hydroxyl-terminated monoclinic HfO2 (-111) (terminal OH: 2.3 nm⁻², bridging OH: 2.3 nm⁻², H2O: 2.3 nm⁻²), C atom (bonded to 3 H and Si; one of 3 alike) of intact adsorbed SiMe3Cl, coverage 0.76 × 10¹⁴ cm⁻² by r2SCAN ΔSCF on r2SCAN+rVV10 geometries (remark: not checked against measurements) => C 1s binding energy shift relative to C bonded to 3 H and one Si in gas-phase SiMe3Cl -0.42 eV, initial-state part of the C 1s shift relative to C bonded to 3 H and Si in gaseous SiMe3Cl 0.44 eV, ΔE_FS(C 1s) relative to C bonded to 3 H and Si in gaseous SiMe3Cl -0.86 eV
hydroxylated α-cristobalite SiO2(101) (single silanols, 4.9 OH/nm²), C atom (in C10H10O3Sc; bonded to H and 2 C; C-C 1.35 to 1.47 Å) of the adsorbed product of the step O-Sc(C5H5)2* + O3 → O-Sc(C5H5)(C5H5O3)* (earlier: ScCp3 binds at O-H and loses Cp as CpH), coverage 0.61 × 10¹⁴ cm⁻² by PBEsol ΔSCF on r2SCAN+rVV10 geometries (remark: not checked against measurements; the product may have lower forms) => core-level C 1s binding-energy shift (relative to C bonded to H, 2 C and Sc in gaseous ScCp3) 0.19 eV
Mo(110) (clean surface), C atom (bonded to N and 3 C) of intact adsorbed Ta(NtBu)(NEt2)3, coverage 0.65 × 10¹⁴ cm⁻² by PBEsol ΔSCF on r2SCAN+rVV10 geometries (remark: not checked against measurements) => core-level C 1s binding-energy shift (relative to C bonded to N and 3 C in gaseous Ta(NtBu)(NEt2)3, after adding the adsorbate-free surface's work function) 0.11 eV
amorphous Si2N2O surface with NH2, OH and NH densities of 1.7, 3.4 and 3.4 nm⁻², respectively, C atom (bonded to 3 H and C) of intact adsorbed butanal, coverage 0.85 × 10¹⁴ cm⁻² by r2SCAN ΔSCF on r2SCAN+rVV10 geometries (remark: not checked against measurements; one small patch, and a learned potential made the glass; the surface is metastable, as it has a lower form) => core-level C 1s binding-energy shift (relative to C bonded to 3 H and C in gaseous butanal) -0.86 eV, initial-state part of the C 1s shift (relative to C bonded to 3 H and C in gaseous butanal) -0.05 eV, final-state (screening) part of the C 1s shift (relative to C bonded to 3 H and C in gaseous butanal) -0.81 eV